Simulation summary

monoclinic CaAu₃Sn₃ [No. 11]; PET-OMAD-S (machine-learned potential) (remark: doubtful: it relaxed to a cell whose proportions differ from the given one's by over 8%); average volume per atom: 23 Å³ per atom
hexagonal Ca₂Zn₃Al [No. 194], (10-10) face, film 14.5 angstroms in thickness; HSE06 hybrid DFT; theoretical electronic band gap: 0.0 eV
tetragonal MoRh₄ [No. 139]; rMS-RPBEl; theoretical electronic band gap: 0.0 eV
tetragonal ScGeNbO₆ [No. 102], neutral O vacancy (V(O)) (site 3 of 3), 36-atom supercell, referenced to the pure elements; r²SCAN+D3(BJ)-ATM; ΔEf: 5.0 eV
monoclinic ordered Mg₀.₂₅Cd₀.₇₅Te [No. 6]; r2SCAN meta-GGA; unit cell dimension a: 7.562 Å; b: 4.620 Å; lattice constant c: 7.992 Å
orthorhombic ZrTa₃Ga₂ [No. 42]; PET-OMAD-S (machine-learned potential) (remark: without LO-TO splitting); highest optical phonon frequency at Γ: 282 cm^-1
Pd2MnTe4 [I41/amd], As substituting for Te, 1 in 16; HSE03; DOS near EF (about ±0.4 eV): 0.507 states/eV per atom; near-EF spin polarization: -13.90 %; total magnetization of the cell: 15.99 μB; largest local magnetic moment (spin contribution): 4.492 μB
rhombohedral Hf₂Mn₃Ge [No. 166], neutral Mn vacancy (V(Mn)), 24-atom supercell, referenced to the pure elements; DFT (PBEsol); ΔEf: 2.5 eV
tetragonal CaLaY₂Ru [No. 123], neutral Ca-on-La antisite (Ca(La)), supercell size: 30 atoms; r2SCAN meta-GGA; DOS near EF (about ±0.4 eV): 0.913 states/eV per atom
TaAu5 [P4/mmm], (110) surface, 8.2 Å film; HSE06 hybrid DFT; theoretical electronic band gap: 0.0 eV
tetragonal MgLa₁₄Bi [No. 123], neutral Bi-on-La antisite (Bi(La)) (site 4 of 5), supercell size: 32 atoms; r2SCAN meta-GGA; DOS near EF (about ±0.4 eV): 1.327 states/eV per atom
trigonal FeMnCo₂Ni₈ [No. 162]; HSE06 hybrid DFT; formation energy per atom: -0.1 eV per atom
beta-K2SO4-type barium orthosilicate, Sr-on-Ba substitution (Sr(Ba)) (7-fold site), 1 of 8 replaced; DFT (PBEsol); ΔE_sub: -0.2 eV
LaPtGe3 [I4mm], (100) surface, 6.7 Å film; r²SCAN+SOC; DOS near EF (about ±0.2 eV): 0.472 states/eV per atom
tetragonal ZrCo₄P₂ [No. 136], (001) face, film 5.2 angstroms in thickness; DFT (PBEsol); surface energy: 2.7 J/m^2
CuZnBi, Sn-on-Bi substitution (Sn(Bi)) in a sheet, 1 of 8 replaced; DFT-LDA (remark: doubtful); DOS near EF (about ±0.4 eV): 0.277 states/eV per atom